DFT results

r2SCAN gives ScPd2Au2 (space group C2/m) a position of the reflectivity dip of 690 nm and a dip reflectance of 47 %. r2SCAN gives orthorhombic CaLaMg$_{4}$Ir$_{2}$ (space group Amm2, no. 38) a position of the reflectivity dip of 560 nm and a dip reflectance of 49 %. r2SCAN predicts that cubic MgRh$_{2}$Zn (space group Fm-3m, no. 225) has a position of the reflectivity dip of 580 nm and a dip reflectance of 46 %. r2SCAN predicts that hexagonal Ba$_{4}$Al$_{3}$Si$_{5}$ (space group P-6m2, no. 187) has a position of the reflectivity dip of 690 nm and a dip reflectance of 30 %. r2SCAN gives tetragonal Hf$_{2}$CuIn (space group I4/mmm, no. 139) a position of the reflectivity dip of 490 nm and a dip reflectance of 40 %. r2SCAN gives rhombohedral V$_{2}$IrN (space group R-3m, no. 166) a position of the reflectivity dip of 530 nm and a dip reflectance of 59 %. r2SCAN predicts that tetragonal LaCuAuSi$_{2}$ (space group I-4m2, no. 119) has a position of the reflectivity dip of 580 nm and a dip reflectance of 45 %. r2SCAN gives orthorhombic NbRh$_{5}$ (space group Cmmm, no. 65) a position of the reflectivity dip of 510 nm and a dip reflectance of 66 %. r2SCAN gives LaZn2 (space group Imma) a position of the reflectivity dip of 660 nm and a dip reflectance of 58 %. r2SCAN predicts that Y4ScAl2 (space group R-3m) has a position of the reflectivity dip of 400 nm and a dip reflectance of 40 %. r²SCAN+rVV10 gives monoclinic La$_{4}$GaAsSe$_{2}$ (space group P2/m, no. 10) a position of the reflectivity dip of 390 nm and a dip reflectance of 25 %. r2SCAN gives tetragonal CaNi$_{2}$SiAs (space group I4mm, no. 107) a position of the reflectivity dip of 600 nm and a dip reflectance of 34 %. r2SCAN predicts that tetragonal Sc$_{4}$PdPt$_{3}$ (space group P4/mmm, no. 123) has a position of the reflectivity dip of 440 nm and a dip reflectance of 16 %. r2SCAN gives CaNi4Ga6 (space group P-6m2) a position of the reflectivity dip of 410 nm and a dip reflectance of 43 %. r2SCAN gives tetragonal MgZrIr$_{2}$ (space group P4/mmm, no. 123) a position of the reflectivity dip of 400 nm and a dip reflectance of 44 %.